Calculated properties

YPt$_5$Al$_2$ (space group #139) / r2SCAN+SOC / average DOS within approximately ±0.2 eV of the Fermi level: 0.212 states/eV per atom
(100)-oriented La$_3$Pd surface (space group #62), thickness t = 7.2 Å / r2SCAN meta-GGA / average DOS within approximately ±0.2 eV of the Fermi level: 1.226 states/eV per atom
(110)-oriented BaCaZnIn surface (space group #216), thickness t = 13.9 Å / HSE06 hybrid DFT (remark: doubtful) / average DOS within approximately ±0.2 eV of the Fermi level: 0.711 states/eV per atom
Ru3Ni (space group P-6m2), (11-20) surface, 4.0 Å film / HISS / average DOS within approximately ±0.2 eV of the Fermi level: 0.580 states/eV per atom
(101)-oriented CoPt surface (space group #141), thickness t = 10.0 Å / DFT-LDA / average DOS within approximately ±0.2 eV of the Fermi level: 1.542 states/eV per atom / spin polarization near E$_F$: -61.26 % / max. atomic spin moment m$_s$: 1.930 μB
(110)-oriented Fe$_8$Si surface (space group #139), thickness t = 10.3 Å / r2SCAN meta-GGA / average DOS within approximately ±0.2 eV of the Fermi level: 0.703 states/eV per atom / spin polarization near E$_F$: -51.96 % / max. atomic spin moment m$_s$: 2.878 μB
AuIn$_6$Bi$_2$ (space group #10) / DFT-LDA / average DOS within approximately ±0.2 eV of the Fermi level: 0.461 states/eV per atom
Au13Cu2 (space group P-1), (110) surface, 7.9 Å film / WC / average DOS within approximately ±0.2 eV of the Fermi level: 0.269 states/eV per atom
(010)-oriented Mg$_2$CuNiGe$_2$ surface (space group #72), thickness t = 6.2 Å / DFT (PBEsol) / average DOS within approximately ±0.2 eV of the Fermi level: 0.680 states/eV per atom
2H-NbTe$_2$ (space group #194), atomically thin sheet, 2L / rVV10 / average DOS within approximately ±0.2 eV of the Fermi level: 1.050 states/eV per atom
(101)-oriented V$_5$Cr$_4$Zn surface (space group #123), thickness t = 11.4 Å / HSE12s / average DOS within approximately ±0.2 eV of the Fermi level: 0.588 states/eV per atom
SrAg$_2$Bi$_2$ (space group #129) / DFT (PBEsol) / average DOS within approximately ±0.2 eV of the Fermi level: 0.268 states/eV per atom